Crystal	Space group	System	Theory	Result
rhombohedral In<sub>5</sub>NP<sub>4</sub>	#160	(11-20) surface plane, 4.0 Å thick layer	r2SCAN+D3(BJ)-ATM	valence band maximum below the vacuum level 5.66 eV
CdB2GeO6	R-3	In substituting for B, 1 in 8	HSE06 hybrid DFT	theoretical widest band gap in the vicinity of the Fermi level 4.520 eV; theoretical occupied-unoccupied gap 4.520 eV
tetragonal AlAg<sub>6</sub>	#139	(101) surface plane, 8.7 Å thick layer	EAM (force field)	surface energy per unit area 1.09 J/m^2
orthorhombic NbK<sub>3</sub>O<sub>2</sub>S<sub>2</sub>	#42	(110) surface plane, 10.3 Å thick layer	r2SCAN meta-GGA	valence band maximum below the vacuum level 5.57 eV
YNiIn2	Cmcm	(001) surface, 14.5 Å film	PET-OMat-S (machine-learned potential)	surface energy per unit area 1.15 J/m^2
rhombohedral Au<sub>3</sub>RbSi	#160	(11-20) surface plane, 6.8 Å thick layer	TASK	electron affinity 3.04 eV
Pd6SnSb2	P-62m	(10-10) surface, 6.4 Å film	r2SCAN meta-GGA	electron work function 4.52 eV
monoclinic Sn<sub>2</sub>S<sub>3</sub>Se	#12	freestanding sheet, 2-layer-thick film	HSE06+D3	theoretical smallest valence-to-conduction band gap at the same k-point 1.989 eV
orthorhombic Ti<sub>2</sub>CaN<sub>3</sub>	#71	(010) surface plane, 10.3 Å thick layer	MS-B86bl	average DOS within approximately ±0.2 eV of the Fermi level 0.349 states/eV per atom
monoclinic Al<sub>3</sub>Zn<sub>3</sub>As<sub>2</sub>PS<sub>3</sub>	#8	-	r2SCAN meta-GGA	isotropic shear modulus μ (Hill approximation) 41.72 GPa; E<sub>VRH</sub> 106.2 GPa; maximum zone-centre phonon frequency ω<sub>max</sub> of the modelled cell 449.1 cm^-1; Poisson's ratio (Voigt–Reuss–Hill average) 0.272; longitudinal wave velocity of the polycrystalline aggregate 6.016 km/s; aggregate shear-wave velocity V<sub>S</sub> 3.365 km/s
Sb2TeSe4	C2/m	-	B1WC	theoretical energy band gap 1.01 eV
tetragonal NiTiHf<sub>2</sub>	#123	(110) surface plane, 6.6 Å thick layer	SG4	average DOS within approximately ±0.2 eV of the Fermi level 1.412 states/eV per atom
tetragonal PtIr	#141	(001) surface plane, 15.5 Å thick layer	r2SCAN meta-GGA	electron work function 5.71 eV
MgTi2Ir2Co2Al	P-4m2	-	PBEsol+DMFT	long-time d-shell moment in the paramagnet (maximum over sites) 0.467 μB; highest instantaneous on-site magnetic moment of the d electrons 1.571 μB
orthorhombic Au<sub>3</sub>Ba<sub>6</sub>As<sub>2</sub>P	#71	-	r2SCAN meta-GGA	average distance from As to its 8 nearest neighbors 3.454 Å
rhombohedral Al<sub>2</sub>Ti<sub>5</sub>N<sub>3</sub>	#166	neutral antisite aluminum on the titanium sublattice (Al<sub>Ti</sub>) (site 2 of 3), relative to the pure elements, supercell of 40 atoms	DFT (PBEsol)	energy of formation 2.04 eV